Computed values

| Formula | Symmetry | System | Theory | Remark | Result |
|---|---|---|---|---|---|
| gas-phase reaction BH2N(C(CH3)(NCH(CH3)2))(CH(CH3)2) → CH3CH(CH3)NC(CH3)NC(CH3)CH3 + BH3 | - | - | RPBE//PBE0-D3(BJ) | not checked against measurements | Δ$_r$H(298 K) 202.3 kJ mol⁻¹ |
| copper | #225 | W solute atom at the (111) surface, unreconstructed, with the B step (close-packed, with a triangular microfacet), on the vicinal (332) surface with terraces 11.7 Å wide, one W per 7.6 Å of step, with W in place of a top-layer Cu atom in the terrace's middle | PBEsol | - | height h above the ideal (unrelaxed) terrace -0.06 Å; shortest W-Cu interatomic distance 2.51 Å |
| gas-phase dissociation TeCl(NMe2)⁻ → TeCl⁻ + NMe2 | - | - | ωB97M-V//ωB97X-D3(BJ) | not checked against measurements | dissociation energy (T = 0 K) 1.13 eV |
| surface reaction Zn(C$_2$H$_5$)$_2$_ads → Zn(C$_2$H$_5$)_ads + C$_2$H$_5$_ads on Mo(110) with a F precoverage of 10.7 × 10¹⁴ atoms/cm² | - | 1.12 nm² cell | harmonic transition-state theory on RPBE//rev-vdW-DF2 | the layer rearranges into a higher form than its reference, and a lower one may exist; an adsorbed state may be short-lived; the layer has a lower arrangement that the search missed; no saddle, as the path falls straight to the products; may be too fast, as any rise to the separated fragments isn't counted | log10(k$_f$/s⁻¹) at 200 °C 10.2; log10(k$_f$/s⁻¹) at 300 °C 10.6; log10(k$_f$/s⁻¹) at 400 °C 10.9 |